C₂H₅(a) → CH₃CH(a) + H(a) on the Si-terminated (10-12) face of TaSi₂ / harmonic transition-state theory on r2SCAN+rVV10//rev-vdW-DF2 (remark: the same calculation in rev-vdW-DF2 missed its lab check on barriers) / log10 of the rate constant of the forward reaction in s⁻¹ at 200 °C 5.1 / log10 of the rate constant of the forward reaction in s⁻¹ at 300 °C 6.5 / log10 of the rate constant of the forward reaction in s⁻¹ at 400 °C 7.5 / 300 °C reverse rate constant per site at unit coverages, log10(k/s⁻¹) 7.8
the reaction SiFI* → SiF* + I* on Co/Si-terminated CoSi(100) / harmonic transition-state theory on r2SCAN+rVV10//rev-vdW-DF2 (remark: the same calculation in rev-vdW-DF2 missed its lab check on barriers; the slab's lower magnetic state isn't used) / log10 of the rate constant of the forward reaction in s⁻¹ at 200 °C 10.1 / log10 of the rate constant of the forward reaction in s⁻¹ at 300 °C 10.5 / log10 of the rate constant of the forward reaction in s⁻¹ at 400 °C 10.8 / 300 °C reverse rate constant per site at unit coverages, log10(k/s⁻¹) 11.9